First-principles data

cubic SrVO3 (Pm-3m) by r2SCAN, harmonic → r2SCAN frequency of the highest-lying Γ phonon before the LO-TO correction 554 cm-1, frequency of the most unstable phonon mode from r2SCAN (negative, or 0 if all modes are stable) -110 cm-1, lowest zone-center optical phonon frequency from r2SCAN (imaginary modes shown as negative) 165 cm-1, maximum phonon frequency (r2SCAN) 594 cm-1, r2SCAN minimum phonon frequency ω_min over cell-doubling modes (< 0 if imaginary) -110 cm-1
Tl6WO12 (R-3) by r2SCAN, harmonic → r2SCAN frequency of the highest-lying Γ phonon before the LO-TO correction 797 cm-1, frequency of the most unstable phonon mode from r2SCAN (negative, or 0 if all modes are stable) -47 cm-1, lowest zone-center optical phonon frequency from r2SCAN (imaginary modes shown as negative) -22 cm-1, maximum phonon frequency (r2SCAN) 798 cm-1, r2SCAN minimum phonon frequency ω_min over cell-doubling modes (< 0 if imaginary) -47 cm-1
Ni2Ge (P63/mmc) by r2SCAN, harmonic → r2SCAN frequency of the highest-lying Γ phonon before the LO-TO correction 297 cm-1, frequency of the most unstable phonon mode from r2SCAN (negative, or 0 if all modes are stable) -39 cm-1, lowest zone-center optical phonon frequency from r2SCAN (imaginary modes shown as negative) 98 cm-1, maximum phonon frequency (r2SCAN) 312 cm-1, r2SCAN minimum phonon frequency ω_min over cell-doubling modes (< 0 if imaginary) -39 cm-1
orthorhombic Hf8NNi4 (Imma) by r2SCAN, harmonic → r2SCAN frequency of the highest-lying Γ phonon before the LO-TO correction 541 cm-1, frequency of the most unstable phonon mode from r2SCAN (negative, or 0 if all modes are stable) -7 cm-1, lowest zone-center optical phonon frequency from r2SCAN (imaginary modes shown as negative) 33 cm-1, maximum phonon frequency (r2SCAN) 542 cm-1, r2SCAN minimum phonon frequency ω_min over cell-doubling modes (< 0 if imaginary) -7 cm-1